Simulation summary

Task: estimate the GGA-PBEsol result for BaAgBi in P6_3/mmc, hexagonal (-3% (11-20) biaxial strain).
Answer: (11-20) out-of-plane strain 1.902 %

Q: What does GGA-PBEsol give for FeCo9Pt2 in P3m1, trigonal (+1% (11-20) biaxial strain)?
A: The (11-20) out-of-plane strain is -0.742 %.

Q: What does r²SCAN give for BaCoZnAl in R3m, rhombohedral (+4.5% (11-20) biaxial strain)?
A: The (11-20) out-of-plane strain is -2.667 %.

Task: estimate the r²SCAN result for NiCr2SnO6 in R3, rhombohedral (-1.5% (11-20) biaxial strain).
Answer: (11-20) out-of-plane strain 1.301 %

Task: estimate the HSE result for SrO (strontium oxide) in P6_3/mmc, hexagonal (-1% (11-20) biaxial strain).
Answer: (11-20) out-of-plane strain 0.651 %

Q: What does HSE give for 2H-gallium arsenide (+3% (11-20) biaxial strain)?
A: The (11-20) out-of-plane strain is -1.306 %.

Task: estimate the r²SCAN result for Ir2Ni in P-3m1 (-1.5% biaxial strain in the (11-20) plane).
Answer: (11-20) out-of-plane strain 1.022 %

Q: What does r²SCAN give for h-zirconium ruthenium phosphide in P-62m, hexagonal (+0.5% (11-20) biaxial strain)?
A: The (11-20) out-of-plane strain is -0.431 %.